Computed values

We ran r²SCAN+D3(BJ) on InGa2AlP4 (space group P-4m2) and found that its volume is 21.3 Å³ per atom.
When Zr₂SiAsTe₂ (space group P4̄m2) is calculated with HSE06+D3(BJ), the lowest optical phonon at the zone centre (negative if imaginary) is 80.73 cm⁻¹.
We ran PBEsol on GaAl₃N₃As (space group Pm) (-0.8% uniaxial deformation along [100]) and found that its volume is 13.1 Å³ per atom.
When Sr2IrZn (space group R3m) is calculated with MS1 (remark: doubtful), the mean Fermi velocity is 4.126 10⁵ m/s.
When GaPS₂Se₂ (space group P1) (lattice fixed to that of AlPS₂Se₂) is calculated with rMGGAC (remark: doubtful: the run may have ended in a false, metastable or unconverged electronic or spin state), the theoretical smallest direct gap is 3.028 eV.
When W₂PtAg (space group Amm2) is calculated with PBEsol, the energy of formation is 0.31 eV per atom.
When Pt₃Cu₂ (space group R3̄m) is calculated with PBEsol, the volume is 13.7 Å³ per atom.
When Cd₂Al₂Se₅ (space group P3̄m1) is calculated with LDA, the theoretical smallest direct gap is 0.260 eV.
When Bi₂AsP₅S₁₂ (space group Pm) is calculated with HSE06+D3(BJ) (remark: doubtful: it includes the strain energy of another functional's geometry), the energy of mixing from BiAs3S6 and BiP3S6 in the P21/m structure is 0.125 meV/atom.
When CdZn₂Te₃ (space group Cc) (+1.5% (001) biaxial strain, out-of-plane dimension fixed) is calculated with PBEsol (remark: doubtful), the static permittivity is 12.3.
We ran DD-r²SCANH on InSnIBr₂ (space group C2/m) and found that its theoretical band gap is 2.72 eV.
We ran HSE06 on TaSc₂Ru₃ (space group P4/mmm) and found that its energy of formation is -0.84 eV per atom.